First-principles data

Crystal, Case, Functional, Result
gaseous SO(OH)2, name: sulfurous acid, ωB97M-V//ωB97X-D3(BJ), S 3p component of the MO hosting the attached electron after dissociation of the anion 52 %; O 2p component of the MO hosting the attached electron after dissociation of the anion 44 %; r.m.s. radius of the captured electron's orbital in the anion after dissociation 1.5 Å
gaseous BCl3(SMe2), name: trichloro(dimethyl sulfide)boron, ωB97M-V//ωB97X-D3(BJ), S 3p component of the MO hosting the attached electron after dissociation of the anion 83 %; Cl 3p component of the MO hosting the attached electron after dissociation of the anion 9 %; H 1s component of the MO hosting the attached electron after dissociation of the anion 5 %; r.m.s. radius of the captured electron's orbital in the anion after dissociation 1.7 Å
gaseous AlCl3(SMe2), name: trichloro(dimethyl sulfide)aluminium, ωB97M-V//ωB97X-D3(BJ), S 3p component of the MO hosting the attached electron after dissociation of the anion 87 %; H 1s component of the MO hosting the attached electron after dissociation of the anion 5 %; Cl 3p component of the MO hosting the attached electron after dissociation of the anion 4 %; r.m.s. radius of the captured electron's orbital in the anion after dissociation 1.6 Å
gaseous AlF3(SMe2), name: (dimethyl sulfide)trifluoroaluminium, ωB97M-V//ωB97X-D3(BJ), S 3p component of the MO hosting the attached electron after dissociation of the anion 89 %; H 1s component of the MO hosting the attached electron after dissociation of the anion 5 %; r.m.s. radius of the captured electron's orbital in the anion after dissociation 1.5 Å